a-HfO2 with 6.7 F/nm², reaction F* + HfCl4 → Cl* + HfFCl3 at a full inhibitor layer of aniline (bound by aniline → aniline*; 3.3 per nm²), less one molecule per cell,, 1.19 nm² surface unit cell, gas-phase pressure of 10 Pa by transition-state theory on r²SCAN+rVV10 (remark: not checked against measurements; one patch of a glass that a learned potential made; the slab has a lower form; with estimated vibrations) => Arrhenius activation energy of the reaction from the adsorbed state (250 °C) 0.06 eV, log10 of the prefactor of the reaction from the adsorbed state in s⁻¹ (250 °C) 13.1, log10 of the rate constant of the reaction from the adsorbed state in s⁻¹ (250 °C) 12.5, log10 of the reverse rate constant in s⁻¹ (250 °C) 3.6, Arrhenius activation energy of desorption of the gaseous product (250 °C) 2.09 eV, log10 of the prefactor of desorption of the gaseous product in s⁻¹ (250 °C) 18.2
bare ruthenium(0001), reaction Ru(EtCp)2 → C14H17Ru* + H* (by C-H scission; Ru(EtCp)2 = bis(ethylcyclopentadienyl)ruthenium) at a full inhibitor layer of acetone (bound by acetone → C3H5O* + ½ H2; 4.4 per nm²), A = 1.57 nm² per cell by r²SCAN+rVV10 (remark: not checked against measurements; the inhibitors move aside, over an unknown barrier) => reaction energy (from the separated reactants to the adsorbed products) 0.65 eV
a-SiO2 with a surface OH coverage of 4.1 per nm², reaction O-H* + Ir(MeCp)(chd) → O-Ir(MeCp)(chd·H)* (Ir(MeCp)(chd) = (1,3-cyclohexadiene)(methylcyclopentadienyl)iridium), 1.45 nm² surface unit cell, gas-phase pressure of 10 Pa by transition-state theory on r²SCAN+rVV10 (remark: this method missed its lab check on sticking probabilities; one patch of a glass that a learned potential made; the product can fall back, so it assumes a further step that takes 1 s; the saddle may be that of another motion; the slab has a lower form; with estimated vibrations) => log10 of the net rate per site in s⁻¹, ignoring competing reactions (150 °C) -4.0, log10 of the net rate per site in s⁻¹, ignoring competing reactions (250 °C) -6.2, log10 of the net rate per site in s⁻¹, ignoring competing reactions (350 °C) -7.7, log10 of the net rate per site in s⁻¹, ignoring competing reactions (450 °C) -8.7
clean TiN(100) surface, Mo(CO)6 adsorbed on a full inhibitor layer of pyrrole (bound by pyrrole → C4H4N* + ½ H2; 3.9 per nm²), less one molecule per cell,, A = 1.78 nm² per cell by r²SCAN+rVV10 (remark: the inhibitors move aside, over an unknown barrier) => shortest distance from the molecule's O to the surface's Ti 2.32 Å, height of the precursor's Mo above the undisturbed layer's top heavy atom 0.4 Å, net Bader charge of the adsorbed molecule -0.09 e
bare W(110), reaction Hf(NMe2)4 → Hf(NMe2)3* + NMe2* (Hf(NMe2)4 = tetrakis(dimethylamido)hafnium) at a full inhibitor layer of butanethiol (bound by BuSH → C4H9S* + ½ H2; 6.1 per nm²), 1.48 nm² cell, gas at 10 Pa by transition-state theory on optB88-vdW//r²SCAN+rVV10 (remark: not checked against measurements; from a constrained structure, not a true saddle; the final products' energy is unknown; with estimated vibrations) => log10 of the net rate per site in s⁻¹, ignoring competing reactions (150 °C) -105.7, log10 of the net rate per site in s⁻¹, ignoring competing reactions (250 °C) -86.8, log10 of the net rate per site in s⁻¹, ignoring competing reactions (350 °C) -74.0
bare Cu(111), dimethylbis(methylcyclopentadienyl)hafnium adsorbed on a full inhibitor layer of aniline (bound by aniline → C6H6N* + ½ H2; 5.4 per nm²), less one molecule per cell,, 1.48 nm² cell, gas at 10 Pa by transition-state theory on rev-vdW-DF2//r²SCAN+rVV10 (remark: not checked against measurements; with estimated vibrations) => log10 of the equilibrium fractional coverage by the intact molecule, ignoring reactions (250 °C) -9.5